Formula	Space group	System	Theory	Remark	Result
diamond cubic elemental silicon	Fd-3m	Fe–Ge defect pair (Fe$_{i}$–Ge$_{Si}$), spin state with total moment 3 μB for defect charge +1 and 2 μB for defect charge 0	DD-r2SCAN	the pair isn't bound at some charges; from an extrapolated curve; such barriers missed their lab check, and real ones can be far lower	classical barrier to electron trapping by the defect in charge state +1, from configuration-coordinate curves 0.84 eV; classical barrier for hole capture at charge state 0 (configuration-coordinate diagram) 0.56 eV
ordered Hf$_{0.5}$Zr$_{0.5}$O$_2$	Pc	substitutional Cr on the Hf site (CrHf), spin state with total moment 2 μB for defect charge 0 and 3 μB for defect charge -1	HSE06	the host also self-traps holes; such barriers missed their lab check, and real ones can be far lower	classical barrier for hole capture at charge state -1 (configuration-coordinate diagram) 0.08 eV; E$_b$ (Marcus), hole capture, q = -1 0.03 eV
4H-carborundum	P6$_3$mc	Mg–B defect pair (MgSi–BC), on the quasi-cubic site of C and the quasi-cubic site of Si, net spin 1 μB at charge -2 and 0 μB at charge -3	HISS	the pair isn't bound at some charges; such barriers missed their lab check, and real ones can be far lower	classical barrier to electron trapping by the defect in charge state -2, from configuration-coordinate curves 0.03 eV; Marcus activation energy for electron capture by the defect in charge state -2 0.03 eV